First-principles data

| Formula | Symmetry | Case | Method | Remark | Result |
|---|---|---|---|---|---|
| β-Si3N4(0001) slab terminated by 6.0 NH2 and 6.0 NH per square nanometer of surface | - | Cl atom (in ClH3NSi; bonded to Si) of the adsorbed product of the step N-SiHCl2* + NH3 → N-SiHCl(NH2)* + HCl (earlier: SiHCl3 binds at N-H and loses Cl as HCl), surface coverage 0.67 nm⁻² | HSE06 ΔSCF on r²SCAN+rVV10 geometries | not checked against measurements; the product may have lower forms | Cl 2p3/2 XPS chemical shift referenced to the Cl atom bonded to Si in the free SiHCl3 molecule -2.58 eV |
| α-cristobalite SiO2(101) slab terminated by 2.4 Me3SiO and 2.4 OH groups per nm² of surface | - | Br atom (bonded to Hf; accepting an H bond from O; one of 4 alike) of intact adsorbed HfBr4, surface coverage 0.61 nm⁻² | r²SCAN+rVV10 | one of several forms of this termination | Br–Hf bond length 2.55 angstrom; length of the hydrogen bond accepted from oxygen, measured between H and the acceptor 2.55 angstrom; height relative to the topmost heavy atom of the surface before adsorption -1.2 angstrom |
| V_O filled by one H in amorphous InGaZnO4 (cooling rate = 3 K/ps) | - | mean over 3 sites with 1 In + 1 Ga + 1 Zn around the site, Fermi level at the conduction band minimum, against ½O2 and ½H2 | HSE06 hybrid DFT | a learned potential made the glass; not checked against measurements | formation energy of the defect in the +1 charge state 3.23 eV |
| GaAs(110) with one OH on each surface Ga atom and one H on each surface As atom | - | surface O atom (bonded to Ga, and to Si of the adsorbate; 0.1 Å below the adsorbate-free surface's top heavy atom) beside the adsorbed product of the step O-H* + SiMe3(NMe2) → O-SiMe3* + HNMe2, surface coverage 0.74 nm⁻² | PBEsol ΔSCF on r²SCAN+rVV10 geometries | its lab check passed, but had no case like this; the surface is metastable, as it has a lower form; the product may have lower forms | O 1s core-electron binding energy (CEBE) from the adsorbate-free substrate's vacuum level on a scale anchored to one measured line 535.03 eV |
| Si(100) (2×1) reconstructed surface with every dimer atom capped by one H | - | reaction Si-H* + Si2H6 → Si-SiH3* + SiH4, 1.18 nm² periodic slab, gas held at 10 Pa | transition-state theory on r²SCAN+rVV10 | this method missed its lab check on sticking probabilities | Ea(from adsorbed state, 250 °C) in the Arrhenius rate law 2.12 eV; log10 of the prefactor of the reaction from the adsorbed state in s⁻¹ at 250 °C 12.4; log10(k/s⁻¹) from the adsorbed state at 250 °C -8.0; log10(k_rev/s⁻¹) at 250 °C -10.1; log10 of the reactive sticking coefficient at 250 °C -21.3 |
| Hf | P63/mmc | tungsten impurity atoms dissolved | RPBE on r²SCAN geometries | the same calculation in r2SCAN missed its lab check on differences between solutes | equilibrium activation enthalpy of vacancy-assisted diffusion, with its most stable site as the zero of energy 2.95 eV |
| amorphous silicon oxyfluoride (SiOF) whose F atomic fraction is 7% (represented by Si36F8O68) | - | one HCl molecule, at the transition state in the bottleneck of one simulation cell, within a ring of 7 Si and 7 O, centered 2.02 Å from the nearest atom of the unperturbed glass, shortest contact H···O 1.80 Å | r²SCAN+rVV10 | the glass is a bond-switching model | net AIM charge on the molecule -0.01 e; length of the intramolecular bond (r_intra) 1.291 angstrom; displacement of the most displaced atom of the amorphous host 0.78 angstrom; energy cost of deforming the glass 0.56 eV |
| gas-phase elimination of atomic oxygen from ReO2Cl⁺ yielding ReOCl⁺ | - | - | ωB97M-V//ωB97X-D3(BJ) | not checked against measurements | 0 K dissociation energy 5.76 eV |
| gas-phase reaction WCl5(thf) → WCl5 + THF | - | thf: tetrahydrofuran | a collision-limit estimate on ωB97M-V//PBE0-D3(BJ) | not checked against measurements; spin-orbit coupling is treated only roughly | maximum possible log10 k∞ at 200 °C, k∞ in s⁻¹ 8.0; maximum possible log10 k∞ at 300 °C, k∞ in s⁻¹ 9.9; maximum possible log10 k∞ at 400 °C, k∞ in s⁻¹ 11.1 |
| neutral THF loss from gaseous AlF3(thf) upon electron attachment to give AlF3⁻ | - | thf: tetrahydrofuran | r²SCAN-D4//ωB97X-D3(BJ) | not checked against measurements | 0 K thermochemical limit for the reaction 0.63 eV |
| the hcp Ru(0001) / 7.2 N atoms per nm² / CsCl-type RuAl(110) junction | - | listed from the bottom up, matched at 15:8 surface cells, strained by up to 2%, close-packed rows parallel | PBEsol + Landauer transport | the same calculation in r2SCAN missed its lab check on sharp joins of pure metals; an idealized interface; a lower structure may exist | resistance–area product (RA) 1.58 fΩ m²; mean reflection coefficient for electrons arriving from the bottom Ru layer 73.1 %; average electron reflection probability on incidence from the upper RuAl 67.3 %; conductance per area from the Landauer formula 0.4455 ×10¹⁵ S/m² |
| short-circuited ZrN(111)/GaN(0001)/ZrN(111) capacitor with a wurtzite film and N-terminated electrodes | - | single-domain slab with 8 cation planes, ZrN in the NaCl structure strained to fit it, atomically abrupt interfaces | r²SCAN+rVV10 | not checked against measurements; carriers spilled into the film in r2SCAN+rVV10, so barriers and fields reflect a pinned band edge, not the interface | E⊥ in the film (normal to the film plane, negative if opposing P) 6.4 MV/cm |
| W (110), bare | - | reaction PhSH → S* + C6H5* + H* (in which further bonds part too; PhSH = benzenethiol), slab cell with a surface area of 1.13 nm² | r²SCAN+rVV10 | this method missed its lab check on barriers; a lower path may exist | energy barrier with respect to the adsorbed state 0.48 eV; transition-state energy referenced to the reactants at infinite separation -3.42 eV |
| oxygen vacancy with incorporated sulfur near the interface between amorphous HfO2 and the amorphous InGa3Zn2O8 beneath it | - | in the amorphous InGa3Zn2O8, 0.7 Å away from interface 1 | HSE06 hybrid DFT | one site in one model; its depth differs with its charge; this method missed its lab check | Fermi contact coupling of 33S at the atom carrying the most spin, charge state +3 35.0 MHz |
| CoSi2 | Fm-3m | Al replacing Si | PBEsol + defect scattering theory | not checked against measurements | residual resistivity increase per at.% of defects, dilute limit 1.10 μΩ cm per at.% |
| the reaction Co(CH2CHCH2)* → Co* + CH2CHCH2* on Co/Si-terminated CoSi(100) precovered with 8.5 SiCl per nm² | - | 1.17 nm² cell | RPBE//rev-vdW-DF2 | the layer rearranges into a higher form than its reference, and a lower one may exist; the program warned about an electronic state; an adsorbed state may be short-lived; the search may have missed a lower arrangement of the layer; a lower path may have been missed; no saddle, and the path may rise further | maximum of the proposed path's energy profile (separately adsorbed products set to zero) 1.67 eV |
| monoclinic HfO2 | - | Se replacing O, most stable geometry for each charge state | DD-r²SCAN | not checked against measurements | lowest principal value of the force dipole tensor at defect charge q = 0 (positive when it dilates the crystal) -1.6 eV; median of the three elastic dipole tensor eigenvalues for the defect with charge 0 (positive when the crystal tends to expand) 11.4 eV; elastic dipole tensor, max. principal value (q = 0, > 0 for expansion) 29.6 eV |
| a 5-atom Ta cluster on bare α-Al2O3(0001) | - | lowest form found, unreacted with the surface | r²SCAN+rVV10 | this method missed its lab check; the flat form isn't level | energy gain per atom on clustering of isolated adatoms (positive if clustering is favourable) 2.07 eV; detachment energy of one atom to an isolated adatom 2.71 eV; formation energy per atom relative to the bulk metal 2.43 eV; mean adsorption energy per atom relative to free atoms (positive = exothermic) 5.87 eV; fragmentation energy into adsorbed clusters of 3 and 2 atoms 3.83 eV |
| gas-phase dissociative attachment (e + InCl2(NH2) → NH2 + InCl2⁻) | - | - | ωB97M-V//ωB97X-D3(BJ) | not checked against measurements | 0 K thermochemical limit for the reaction -0.36 eV |
| YAg2 | I4/mmm | r2SCAN structure | LAK + Boltzmann transport with a constant relaxation time | the same calculation in r2SCAN missed its lab check on Hall coefficients for a constant mean free path | normal Hall coefficient at 295 K (low field along a, negative for n-type conduction) -3.27 ×10⁻¹⁰ m³/C; ordinary Hall resistivity per unit field ρH/B at 295 K for weak B along c (negative for electron-like conduction) 1.26 ×10⁻¹⁰ m³/C; direction-averaged initial slope dρ_H/dB of the ordinary Hall resistivity at 295 K (negative if electron-like) -1.76 ×10⁻¹⁰ m³/C |
| gas-phase reaction CuCp2 → CuCp + Cp | - | - | ωB97M-V//PBE0-D3(BJ) | not checked against measurements | bond dissociation energy at 298 K (as an enthalpy) 184.6 kJ/mol; reaction Gibbs free energy at 298 K and 1 bar 138 kJ/mol; reaction Gibbs free energy at 500 K and 1 bar 104 kJ/mol; reaction Gibbs free energy at 700 K and 1 bar 69 kJ/mol |
| gas-phase reaction VBr4 → VBr3 + Br | - | - | PBE0-D3(BJ) | - | d(V-Br) to the leaving ligand in the reactant 2.273 angstrom; sum of Wiberg-Mayer bond orders to the leaving ligand 1.08; relaxed force constant of the cleaved bond, before cleavage 228 N/m; q_Bader(leaving ligand) in the reactant -0.42 e; electronic dissociation energy to frozen fragments 280 kJ/mol |
| reaction MoCl5(g) + 13/2 Si2Cl6(g) → MoSi2(s) + 11 SiCl4(g) | - | - | CCSD(T) with measured sublimation enthalpies and rev-vdW-DF2's formation energy of the solid | - | ΔH(298 K) of reaction -7.59 eV |
| aqueous etch step in which water, assisted by NH3, cleaves the Si-Si bond of the Si cluster model Si(SiH3)F2-SiH3 | - | 3 additional explicit water molecules, 1 M etchant, associative mechanism | ωB97M-V/SMD//B3LYP-D4 | this method missed its lab check | electronic energy of the reactant complex relative to the isolated reactants -40.9 kJ/mol; electronic energy change from the isolated reactants to the first TS (silicon–oxygen bond formation and 2 hydrogen transfers) -23.8 kJ/mol; ΔE_elec of the intermediate (adduct) vs. separated reactants -91.9 kJ/mol; electronic energy of the second transition state relative to the separated reactants (Si-Si breaks and H transfer) -37.7 kJ/mol; electronic energy of the product complex relative to the isolated reactants -200.0 kJ/mol |
| N on O's site near the interface of amorphous Al2O3 on bixbyite In2O3(001) | - | 7.2 Å into the bixbyite In2O3 from interface 1 | TASK | one site in one model; shallow levels aren't counted; includes a wider rearrangement of the stack | ground-state defect charge q for εF at the valence-band maximum of In2O3 (bixbyite) 3 e; ground-state defect charge q for εF at the conduction-band minimum of In2O3 (bixbyite) -1 e |
| pair of neutral Br and Pb atoms in vacuum | - | energetically lowest electronic state obtained | scalar-relativistic r²SCAN | - | ε_HOMO(R = 0.8 Å) -2.50 eV; ε_HOMO(R = 0.9 Å) -2.38 eV; ε_HOMO(R = 1 Å) -2.41 eV; ε_HOMO(R = 1.1 Å) -2.51 eV; ε_HOMO(R = 1.2 Å) -2.63 eV; ε_HOMO(R = 1.3 Å) -2.73 eV |
| α-AlF3 | - | Be replacing Al, Δμi = 0 for all elements, relative to the elemental phases | rev-vdW-DF2 with HSE06 band edges | not checked against measurements | defect formation energy at mid-gap 3.60 eV; most stable charge state with the Fermi level at midgap -1 e |
| SiN* dissociation to N* and Si* on NiSi(111) with mixed Ni/Si termination | - | - | r²SCAN+rVV10//rev-vdW-DF2 | the same calculation in rev-vdW-DF2 missed its lab check | activation energy from the adsorbed reactant 0.90 eV |
| HfCl4 + Si(NH2)3 → HfCl3 + SiCl(NH2)3 transition state (gas phase) | - | doublet path; second reactant: a molecular model of a K centre, which is a threefold Si with an unpaired electron; surface modeled: silicon nitride | ωB97X-D3(BJ) | another of the model's groups binds in the highest saddle, which may lie too low | imaginary frequency ν‡ (absolute value) 70 cm-1; Hf···N separation in the additional bonding contact between the reactants 2.37 angstrom; Mayer bond order (MBO) of the additional Hf–N bond linking the reactants 0.38; Hf···Si separation in the additional bonding contact between the reactants 2.78 angstrom; Mayer bond order (MBO) of the additional Hf–Si bond linking the reactants 0.51; net Hirshfeld charge on the first reactant moiety -0.30 e |
| a-SiOCN (11 at.% H, Si40O40N18C10H14 supercell) | - | reaction Si-N + H2O → Si-OH + H-N of one molecule with one Si-N bond, bond with min. ETS among those tested | rev-vdW-DF2 on r²SCAN+rVV10 geometries | barely checked against measurements; the glass is a bond-switching model; probably about 0.2 eV too low, to judge by coupled cluster on molecules; the attacked bond doesn't fully break | activation energy Ea from the lowest-energy pre-reaction state at the bond 0.79 eV |
| CHCNH2* on Co(0001) | - | - | RPBE//rev-vdW-DF2 | the same calculation in rev-vdW-DF2 missed its lab check on binding energies | free energy of adsorption with harmonic vibrational contributions at 200 °C and 10 Pa -0.79 eV; free energy of adsorption with harmonic vibrational contributions at 300 °C and 10 Pa -0.52 eV; free energy of adsorption with harmonic vibrational contributions at 400 °C and 10 Pa -0.25 eV |
| 4H-SiC | - | pair made of a Si vacancy and Cl replacing C, 4H polytype, charge 0, spin 1/2, on the hexagonal site of C and the quasi-cubic site of Si, about C1 symmetry, nucleus: C with 3 Si at 1.79 to 1.80 Å, 3.37 Å from the atom with the most spin | DD-PBE0 on HSE06 geometries | - | A_iso(¹³C) 29.7 MHz; dipolar part of the ¹³C hyperfine interaction, (A∥ − A_iso)/2 15.4 MHz; atomic spin population (Voronoi partitioning) 0.164 electrons |